Simulation summary

| formula | functional | remark | ETS − EIS, with the adsorbed reactant as initial state [eV] |
|---|---|---|---|
| reaction TiCpCl3* → TiCpCl2* + Cl* on Si-terminated C54-TiSi2(111) | RPBE//rev-vdW-DF2 | the reactant is unbound in this method, so this means little | 1.07 |
| decomposition of adsorbed COOH to adsorbed CO and adsorbed OH on the Ru(0001) surface | r²SCAN+rVV10//rev-vdW-DF2 | the same calculation in rev-vdW-DF2 missed its lab check | 0.49 |
| dissociation of adsorbed Hf(NH2)Cl3 into adsorbed Hf(NH)Cl3 and H on the Hf/N-terminated HfN(100) surface | rev-vdW-DF2 | this method missed its lab check; the program warned about an electronic state | 1.39 |
| dissociation of adsorbed Ta(NH3)Cl3 to adsorbed TaCl3 and NH3 on N-terminated ε-TaN(10-11) | RPBE//rev-vdW-DF2 | - | 0.85 |